First-principles data

monoclinic LuBiO4 in P2/c | r2SCAN | mean electron mass: 0.33 electron masses